First-principles data

partially Br-substituted H–Si(111), one H per top Si atom before 7.8 H→Br exchanges per nm², one impact of a neutral 25 eV Ar atom, normal incidence, aimed 0.1 Å from the highest Si atom, on a line passing 0.10 Å from an Br 2.2 Å above the top and 0.10 Å from an Si at the top, slab at 0 K, at the moment of greatest force on the projectile by r²SCAN+rVV10 on r²SCAN geometries (remark: not checked against measurements; one trajectory, not a mean) → potential energy (relative to the slab at rest and the projectile far away) 17.68 eV